Computed values

formula; space group; system; functional; remark; result; experiment
NaTaOCl4; C2/m; -; optB88-vdW; without LO-TO splitting; top zone-centre optical mode 490 1/cm; -
Co2Pd2Ni3; R3m; (11-20) surface, 5.1 Å film; r2SCAN meta-GGA; -; "average nearest-neighbor distance ⟨dNN⟩ 2.397 angstrom; geometric slab thickness excluding atomic radii 4.314 angstrom; shortest nearest-neighbor distance 2.290 angstrom"; -
MnAl (manganese aluminum); Pmma; -; HSE06 hybrid DFT; -; "average DOS within approximately ±0.4 eV of the Fermi level 0.419 states/eV per atom; spin polarisation near the Fermi level -39.75 %; largest atomic spin magnetic moment 3.571 μ_B"; MnAl (τ, P4/mmm): ordered moment 1.94 μB (for Mn)
(110) V3GaC surface; Cmcm; 8.5 Å thick; r2SCAN meta-GGA; -; "average nearest-neighbor distance ⟨dNN⟩ 2.065 angstrom; geometric slab thickness excluding atomic radii 7.497 angstrom; shortest nearest-neighbor distance 1.878 angstrom"; -
Mn3Co; I4/mmm; -; MACE-MPA-0 (machine-learned potential); -; enthalpy of formation -0.06 eV atom⁻¹; -
PbCd5S2Se4; Cm; v(Se)^0 defect (site 2 of 4), relative to the pure elements, supercell of 36 atoms; HSE06 hybrid DFT; -; defect formation energy 3.31 eV; -
Tl2ReCl2Br4; C2/m; (110) surface, 5.7 Å film; HSE06 hybrid DFT; not the ground state; "average nearest-neighbor distance ⟨dNN⟩ 2.618 angstrom; geometric slab thickness excluding atomic radii 3.049 angstrom; shortest nearest-neighbor distance 2.355 angstrom"; -
ordered In0.8Al0.2N; I-4m2; C(N) defect (site 3 of 3), substituted fraction x = 1/25; DFT-LDA; -; theoretical E_gap (HOMO-LUMO) 0.000 eV; -
CoGaSn; F-43m; -; HISS; -; average DOS within approximately ±0.4 eV of the Fermi level 0.435 states/eV per atom; -
KScIn2Br6; R3; v(In)^0 defect (site 1 of 2), periodic cell with 30 atoms; MS0; -; largest atomic spin magnetic moment 0.188 μ_B; -
MnCo4Ga5; P4/mmm; -; DFT (PBEsol); -; enthalpy of formation -0.29 eV atom⁻¹; -
LaTi2Zn9; C2/m; v(Zn)^0 defect (6-fold site), relative to the pure elements, supercell of 36 atoms; r2SCAN meta-GGA; -; defect formation energy 1.41 eV; -
(110) TaPdZn2 surface; P4/mmm; 4.1 Å thick; DFT (PBEsol); doubtful: the k-mesh, or the interpolation on it, may be too coarse; work function Φ 4.40 eV; -
GaVO4 (gallium orthovanadate); P2/c; -; DFT (PBEsol); -; theoretical E_gap 1.50 eV; -
Co3In2O8; C2/m; v(In)^0 defect, periodic cell with 26 atoms; DFT-LDA; -; "average DOS within approximately ±0.4 eV of the Fermi level 0.646 states/eV per atom; spin polarisation near the Fermi level -38.03 %; net spin magnetization integrated over the cell 4.657 μ_B; largest atomic spin magnetic moment 0.625 μ_B"; -
(11-20) Co4PdNi surface; P3m1; 5.1 Å thick; PET-OMat-S (machine-learned potential); -; surface energy 2.15 J/m2; -
(110) AuCu3 surface; Pmmm; 6.4 Å thick; HSE06 hybrid DFT; doubtful; average DOS within approximately ±0.2 eV of the Fermi level 0.220 states/eV per atom; -
Fe8Al2Si; C2/m; (100) surface, 15.0 Å film; HSE06 hybrid DFT; -; theoretical E_gap 0.00 eV; -
Cs2IrCl4Br2; I4/mmm; -; DFT (PBEsol); -; "average DOS within approximately ±0.4 eV of the Fermi level 0.659 states/eV per atom; spin polarisation near the Fermi level -30.08 %; largest atomic spin magnetic moment 0.531 μ_B"; -
Si6C5Ge; C222; Ge(Si)^0 defect (3-fold site), periodic cell with 72 atoms; r2SCAN meta-GGA; -; "mean radial displacement of the defect's first coordination shell (positive outward) 0.074 angstrom; maximum atomic displacement in the host lattice 0.080 angstrom"; -
TaFe4Rh; F-43m; Ni(Fe) defect, substituted fraction x = 1/16; PBEsol+DMFT; -; "largest long-lived d-shell local moment in the paramagnetic state 1.234 μ_B; largest instantaneous d-shell moment m_inst 2.090 μ_B"; -
(10-10) ZrAuIn surface; P-62m; 12.4 Å thick; r2SCAN+SOC; -; work function Φ 4.01 eV; -
Pt5Al; Cmmm; -; r2SCAN meta-GGA; -; average DOS within approximately ±0.4 eV of the Fermi level 0.684 states/eV per atom; -
Ba5Nb4O15; P-3m1; -; WC; doubtful: it includes the strain energy of another functional's geometry; enthalpy of formation -3.01 eV atom⁻¹; -